First-principles data

PET-OMAD-S (machine-learned potential) gives the neutral point defect V_Pd (site 4 of 4) in CuPd₉Zr₂ (P4/mmm) (24-atom cell, from the pure elements) a formation energy E_f of 1.80 eV.
HISS gives the (110) face of TaInO₃ (C2/m) (12.5 Å film) an electron affinity (EA) of 3.59 eV.
r2SCAN gives the neutral point defect Hᵢ in CrTi₅C₂N₄ (P1) (24-atom cell) a displacement d_max of the most displaced host atom of 0.128 Å.
PBEsol predicts that the (100) face of Ni₂CeGe₂ (I4/mmm) (6.1 Å film) has a work function of 3.87 eV.
r2SCAN predicts that the (110) face of Co₈V (I4/mmm) (5.2 Å film) (remark: doubtful) has a magnetic moment of 1.39 μB per atom.
mBEEF gives the (100) face of PbClI (P4/nmm) (9.5 Å film) an ionisation energy of 7.03 eV.
HSE06 predicts that ordered NaSe₀.₇₅S₀.₂₅ (P3m1) has an E_form of -0.92 eV/atom.
SevenNet-0 (machine-learned potential) gives InMgCa₂O (P4/mmm) (remark: doubtful: it relaxed to a cell whose proportions differ from the given one's by over 8%) a bulk modulus K of 61 GPa.
HSE06 gives the (110) face of ZnBr₂ (I-42d) (6.1 Å film) a specific surface energy of 0.18 J/m2.
SevenNet-l3i5 (machine-learned potential) gives a neutral Ne interstitial in Ca2ScPt7P3 (I-4m2) (26-atom cell, from the pure elements) a formation energy E_f of 0.36 eV.
r2SCAN gives FeCuSb2O6 (R3) (remark: doubtful: a reported test of magnetic order or of stability may not show what is said of it) a calculated energy band gap of 0.24 eV.
PET-MAD-S 1.6 (machine-learned potential) gives the (100) face of SnCu₂Au₂Sb (I4mm) (8.3 Å film) a specific surface energy of 0.82 J/m2.